Crystal	Theory	Remark	Result
film of Nb5N6 (10-10) on SrMoO4 (001)	r2SCAN+rVV10	this method failed a lab check: work of separation	separation work 1.96 J/m²
film of YNiSb (100) on BeO (11-20)	r2SCAN+rVV10	-	separation work 0.62 J/m²; shortest nearest-neighbour distance across the interface 2.00 Å; dipole potential step across the interface 0.60 eV
Fm-3m TbAs(100) on P42/mnm ZnF2(100)	r2SCAN+rVV10	this method failed a lab check: work of separation	separation work 1.12 J/m²
P6/mmm LaGa2(10-11) on R-3 Ba2BiSbO6(11-20)	r2SCAN+rVV10	this method failed a lab check: work of separation	separation work 1.93 J/m²
Fm-3m Co(100) on Pm-3m TaIr3(100)	r2SCAN+rVV10	-	separation work 5.00 J/m²; shortest nearest-neighbour distance across the interface 2.42 Å; ΔΦ (Co relative to TaIr3) -0.65 eV
Ni(111) on W-ended W2B(001) (CuAl2 structure)	r2SCAN+rVV10	this method failed its lab check	ideal work of separation (W_sep) 5.59 J/m²; interfacial work of adhesion (bounded above by 2γ of the metal) 4.94 J/m²; contact angle (CA) 0 deg
film of InNbO4 (110) on Rb2S3 (100)	r2SCAN+rVV10	-	separation work 0.74 J/m²; shortest nearest-neighbour distance across the interface 2.42 Å; dipole potential step across the interface -0.52 eV
film of Mg2NF (001) on BiS2 (10-1)	r2SCAN+rVV10	-	separation work 0.77 J/m²; shortest nearest-neighbour distance across the interface 2.33 Å; dipole potential step across the interface -0.71 eV